Calculated properties

- MoZn [Cmme, #67]: DFT-PBEsol ρ 9.16 g/cm^3, energy above the lowest-energy combination of other phases 118 meV atom⁻¹, total density of states (TDOS) at E_F 0.50 per eV per atom
- IrNbMoO6 [P42nm]: r2SCAN+rVV10 ρ 7.91 g/cm^3, energy above the lowest-energy combination of other phases 147 meV atom⁻¹, cohesive energy 6.17 eV per atom
- Ag2VO3(OH) [P21]: optB88-vdW ρ 5.04 g/cm^3, energy above the lowest-energy combination of other phases 47 meV atom⁻¹
- Bi₂(CN₂)₃ [R3̄c, #167]: DFT-r2SCAN ρ 4.50 g/cm^3, energy above the lowest-energy combination of other phases 242 meV atom⁻¹, cohesive energy 4.87 eV per atom
- CuV2O6 [P-1]: r2SCAN+U ρ 3.92 g/cm^3, energy above the lowest-energy combination of other phases -6 meV atom⁻¹
- Y₅Ni₁₀Al₂ [Imm2, #44]: DFT-r2SCAN ρ 6.57 g/cm^3, energy above the lowest-energy combination of other phases 55 meV atom⁻¹, cohesive energy 4.78 eV per atom, total density of states (TDOS) at E_F 0.63 per eV per atom
- CaHf₆WO₁₆ [P1, #1], no spin: DFT-r2SCAN ρ 9.02 g/cm^3, cohesive energy 7.42 eV per atom
- Sr10Sb2Te7 [R-3m]: r2SCAN+rVV10 ρ 4.64 g/cm^3, energy above the lowest-energy combination of other phases 64 meV atom⁻¹, cohesive energy 4.02 eV per atom